Simulation summary

1. product complex of the gas-phase abstraction Pt(CH3)2(cod) + OH → Pt(CH2)(CH3)(cod) + H2O, doublet; cod: 1,5-cyclooctadiene: r2SCAN-D4//ωB97X-D3(BJ) (remark: not checked against measurements) enthalpy at 298 K relative to the separated reactants -119.7 kJ/mol
2. intermediate in the gas-phase formation of AlClF2 and AlCl2F from AlF3 and AlCl3 via ligand exchange, singlet, with both the old and the new bonds: PW6B95-D3(BJ)//ωB97X-D3(BJ) (remark: not checked against measurements) enthalpy at 298 K relative to the separated reactants -171.3 kJ/mol
3. ZrF4···SiH3 pre-reaction complex for gas-phase abstraction leading to ZrF3 + SiH3F, doublet: PBE0-D3(BJ)//ωB97X-D3(BJ) (remark: not checked against measurements) enthalpy at 298 K relative to the separated reactants -15.9 kJ/mol
4. the reactant complex of the gas-phase protolysis Zn(C2H5)2 + CH3CH(CH3)OH → Zn(CH3CH(CH3)O)(C2H5) + C2H6, singlet: PW6B95-D3(BJ)//ωB97X-D3(BJ) (remark: not checked against measurements) enthalpy at 298 K relative to the separated reactants -28.9 kJ/mol
5. exit-channel complex of the gas-phase Ga(CH3)3 + Al(CH3)2Cl → Ga(CH3)2Cl + Al(CH3)3 ligand exchange, singlet: PW6B95-D3(BJ)//ωB97X-D3(BJ) (remark: not checked against measurements) enthalpy at 298 K relative to the separated reactants -71.5 kJ/mol
6. gas-phase Al(CH3)2Cl···AlI3 adduct formed prior to ligand exchange to Al(CH3)ClI and Al(CH3)I2, singlet: r2SCAN-D4//ωB97X-D3(BJ) (remark: not checked against measurements) enthalpy at 298 K relative to the separated reactants -114.4 kJ/mol
7. product adduct of Si(OH)(OSiH3)3 and CH3OH resulting from the gas-phase reaction between H2O and Si(OCH3)(OSiH3)3, singlet; second reactant: a molecular model of a methoxy group; surface modeled: silica: PBE0-D3(BJ)//ωB97X-D3(BJ) (remark: not checked against measurements) enthalpy at 298 K relative to the separated reactants -26.3 kJ/mol
8. the product complex of the gas-phase ligand exchange MoO2F2 + Zn(C2H5)2 → MoO2(C2H5)F + Zn(C2H5)F, singlet: r2SCAN-D4//ωB97X-D3(BJ) (remark: not checked against measurements) enthalpy at 298 K relative to the separated reactants -92.1 kJ/mol
9. reactant complex of the gas-phase reaction HfCpCl3 + Si(OH)2(OSiH3)2 → Hf(OSi(OH)(OSiH3)2)Cl3 + CpH, singlet; second reactant: a molecular model of a geminal silanol; surface modeled: silica: PBE0-D3(BJ)//ωB97X-D3(BJ) (remark: not checked against measurements) enthalpy at 298 K relative to the separated reactants -61.9 kJ/mol
10. gas-phase RhCl(PF3)2···AlH(CH3)2 adduct formed prior to ligand exchange to RhH(PF3)2 and Al(CH3)2Cl, singlet: PBE0-D3(BJ)//ωB97X-D3(BJ) (remark: not checked against measurements) enthalpy at 298 K relative to the separated reactants -165.1 kJ/mol
11. the product complex of the gas-phase oxygen transfer MoCl4 + N2O → MoOCl4 + N2, triplet: ωB97M-V//ωB97X-D3(BJ) (remark: not checked against measurements) enthalpy at 298 K relative to the separated reactants -165.5 kJ/mol
12. product complex of the gas-phase protolysis Nb((CH3)3CN)(N(CH3)2)3 + HCl → Nb((CH3)3CN)(N(CH3)2)2Cl + HN(CH3)2, singlet: ωB97M-V//ωB97X-D3(BJ) (remark: not checked against measurements) enthalpy at 298 K relative to the separated reactants -156.5 kJ/mol